DFT results

We ran transition-state theory on rev-vdW-DF2//r²SCAN+rVV10 on the reaction [C2H3O2]* + MoO2Cl2 → Cl* + [C2H3O2]MoO2Cl* at a full inhibitor layer of acetic acid (bound by AcOH → C2H3O2* + ½ H2; 6.8 per nm²) on bare (0001) face of cobalt (lateral cell area 1.47 nm², under 10 Pa of gas) (remark: not checked against measurements; no saddle was found; the adsorbed precursor is ionized, so this holds only at about one per cell; the product can fall back, so it assumes a further step that takes 1 s; the products lie above the transition state; with estimated vibrations) and found that its log10 of the site-normalized net reaction rate in s⁻¹ at 250 °C, with competing channels neglected is -12.9, its log10 of the site-normalized net reaction rate in s⁻¹ at 400 °C, with competing channels neglected is -13.0 and its log10 of the site-normalized net reaction rate in s⁻¹ at 550 °C, with competing channels neglected is -13.0.
When pseudomorphic Co/Au(110) is calculated with GGA-PBEsol (remark: the same calculation in r2SCAN+rVV10 missed its lab check on wetting; two layers have merged into one denser, buckled layer; includes a change of the substrate itself; a form with a torn or sheared substrate is lower), the layer 2 addition energy per atom, relative to the equilibrium bulk metal is 0.87 eV.
When a surface Al atom (bonded to 6 Ru and 3 Al, and to 2 C and Ru of the adsorbate; 0.1 Å below the adsorbate-free surface's top heavy atom) beside intact adsorbed tricarbonyl(2,3-dimethylbutadiene)ruthenium on pristine RuAl(110) (adsorbed at an areal density of 1.00/nm²) is calculated with r²SCAN+rVV10 (remark: at best metastable, as a reacted form is lower), the shortest Al–Ru bond length is 2.47 angstrom, the max. Al-Ru bond distance is 2.66 angstrom, the smallest bonded Al–Al distance is 2.89 angstrom, the maximum Al–Al bond length is 2.93 angstrom, the d_min(Al_surf–C_ads) is 2.23 angstrom and the d_max(Al–C) to the adsorbate is 2.34 angstrom.
When the reaction O-H* + Hf(MeCp)2Me2 → O-Hf(MeCp)Me2* + MeCpH (Hf(MeCp)2Me2 = dimethylbis(methylcyclopentadienyl)hafnium) at a full inhibitor layer of aniline (bound by aniline + OH* → C6H6N* + H2O; 4.2 per nm²), less one molecule per cell, on amorphous HfO2 with 6.7 OH per 100 Å² of surface (lateral cell area 1.19 nm², under 10 Pa of gas) is calculated with transition-state theory on optB88-vdW//r²SCAN+rVV10 (remark: not checked against measurements; a surface atom is drawn up, over an unknown barrier; an unconfirmed saddle; one patch of a glass that a learned potential made; with estimated vibrations), the decadic logarithm of the rate coefficient in s⁻¹ for reaction out of the adsorbed state at 250 °C is -13.8.
When TiP2 (Pnma) (r2SCAN structure, axes b < a < c) is calculated with PBEsol + Boltzmann transport with a constant relaxation time (remark: the same calculation in r2SCAN missed its lab check on Hall coefficients for a constant mean free path; so anisotropic that a polycrystal's value can lie far from the mean), the ordinary Hall effect (OHE) coefficient in a weak a-axis magnetic field at 295 K (negative for electrons) is 4.86 ×10⁻¹⁰ m³/C, the initial slope dρ_H/dB of the ordinary Hall resistivity for B ∥ b at 295 K (negative if electron-like) is -19.0 ×10⁻¹⁰ m³/C, the low-field ordinary Hall coefficient R_H at 295 K for B ∥ c is -5.05 ×10⁻¹⁰ m³/C and the direction-averaged ordinary low-field Hall coefficient R_H at 295 K (negative for electrons) is -6.39 ×10⁻¹⁰ m³/C.
When an interstitial Na atom (Na_i) in Cu2O (Pn-3m, #224) (minimum-energy geometry along the jump path) is calculated with r2SCAN meta-GGA (remark: not checked against measurements), the lowest principal value of the elastic dipole tensor for q = +1, E_F = E_VBM (positive = expansive) is -1.8 eV, the P_2 (principal elastic dipole components ordered P_1 ≤ P_2 ≤ P_3, positive = expansive), q = +1, E_F = E_VBM is -1.5 eV and the highest principal component of the elastic dipole tensor, P_max (charge state +1, Fermi level at the valence band maximum, positive for expansion of the host) is 3.4 eV.
We ran LAK on r²SCAN geometries on an O atom (neighbours Ga at 1.88 Å (which has 4 O), Ga at 1.89 Å (4 O), In at 2.17 Å (5 O); H at 2.22 Å; 2.22 Å from the defect) at interstitial H (charge 0; as H on metal; nearest metals Zn at 1.8 Å, Ga at 2.1 Å, Ga at 2.4 Å, Ga at 2.6 Å and Ga at 3.3 Å) in amorphous phase of InGaZnO4 (3 K/ps quench) (remark: a learned potential made the glass; the structure isn't a minimum in HSE06; this form is never the stable one in HSE06) and found that its ¹⁷O Fermi contact term is -40.5 MHz, its smallest-magnitude principal value of the ¹⁷O hyperfine tensor is -27.1 MHz, its oxygen-17 principal hyperfine parameter A of intermediate magnitude is -27.3 MHz and its principal ¹⁷O hyperfine coupling constant of largest magnitude is -67.1 MHz.
When a Mg substitutional on Ga (Mg_Ga) in GaAl7N8 (Cm, #8) (alloy with ordered site occupancies) is calculated with r2SCAN meta-GGA, the unpaired electron count at charge 0 is 1 and the unpaired electron count at charge -1 is 0.0.
We ran a mean-field microkinetic model on RPBE//rev-vdW-DF2 (worse than guessing on published processes) on thermal ALD of NiAl on Al/Ni-terminated NiAl(110) from Ni(CH2CHCH2)Cp, then Al(CH3)3, then H2 (doses: 10 Pa for 2 s then 100 Pa for 10 s then 100 Pa for 10 s, with 5 s purges) (remark: this model missed its lab check; the model has no sink for the precursor's carbon, so any that stays limits growth; no growth of NiAl, with solid C favoured; that may be false, as this functional puts deposition too far uphill) and found that its net number of Al atoms deposited per unit area per cycle at 200 °C is 0.00 atoms/nm² and its net number of Ni atoms deposited per unit area per cycle at 200 °C is 0.00 atoms/nm².
We ran PBE0-D3(BJ)/SMD//B3LYP-D4 with 12 explicit outer waters on the proton dissociation step [In(C6H5N3)(H2O)5]^3+ <=> [In(C6H4N3)(H2O)5]^2+ + H^+ in water (ligand, in any protonation state: benzotriazole) (remark: the same calculation in ωB97M-V/SMD missed its lab check; the method's mean absolute error on like measurements is 2.2 log units) and found that its acid ionization constant (pK_a) at 25 °C is 4.3.
We ran detailed balance with unit sticking on rev-vdW-DF2 on CH3CCH(ads) on Ru(0001) (remark: this method missed its lab check on binding energies) and found that its log10(k_d/s⁻¹) for desorption at 200 °C is -15.6, its log10(k_d/s⁻¹) for desorption at 300 °C is -9.9 and its log10(k_d/s⁻¹) for desorption at 400 °C is -5.9.
When the N self-interstitial (N_i) in wurtzite GaN (P6_3mc, #186) (charge +1, spin 1, about Cs symmetry, nucleus: Ga with 4 N at 1.92 to 1.95 Å, 4.56 Å from the atom with the most spin, mean of 2 alike) is calculated with HSE06 hybrid DFT, the ⁶⁹Ga nuclear quadrupole coupling eQV_zz/h is -7.16 MHz, the nuclear quadrupole coupling asymmetry η is 0.24, the Voronoi atomic spin population ρ is 0.003 electrons, the s-projected spin magnetization within the atom's PAW sphere is 0.001 electrons, the p-orbital spin population in the atom's PAW sphere is 0.002 electrons and the atomic d spin population ρ_d (PAW sphere) is 0.001 electrons.
When layered hexagonal AlN doped with 8.33 cat% Gd, held flat (in-plane cell vectors of the wurtzite phase's (0001) plane scaled by -1% biaxial strain, one special quasi-random Al44Gd4N48 cell) is calculated with r²SCAN+rVV10 (remark: not checked against measurements), the cell parameter a is 3.137 angstrom and the c-axis lattice parameter is 4.633 angstrom.
When an O atom (bonded to 4 Ga; 3.57 Å from the defect) at an O vacancy (charge +2; the missing O was bonded to 2 Ga and 2 Zn; nearest metals Ga at 2.2 Å, Ga at 2.4 Å, Zn at 2.5 Å, Zn at 2.7 Å and Ga at 3.0 Å) in amorphous Ga-Zn oxide (Ga:Zn = 5:1) is calculated with HSE06 on r²SCAN geometries (remark: such values missed their lab check; a learned potential made the glass; includes a lasting rearrangement of the glass; the sign means little, as η is near 1), the ¹⁷O C_Q is 2.38 MHz.
When the band of the rock of CH3 bonded to N (the lower in wavenumber of 2 such; 3 modes per cell) at the reacting site after the step O-H* + Hf(NEtMe)4 → O-Hf(NEtMe)3* + HNEtMe on Ge(100)-(2×1), with one OH and one H on each dimer, and every OH on the same side of the row (1.3 nm² cell) is calculated with r²SCAN+rVV10 (remark: the product may have lower forms), the share of the assigned vibration in the band is 64 %.
When SiH3(NMe2) adsorbed on hydroxylated bixbyite In2O3(111), with 3.4 bridging OH per nm² (molecular adsorbate, areal density 0.56 nm⁻²) is calculated with RPBE-D3//r²SCAN+rVV10 (remark: not checked against measurements; a bond of the surface opens), the adsorption energy (negative if bound) is -0.88 eV.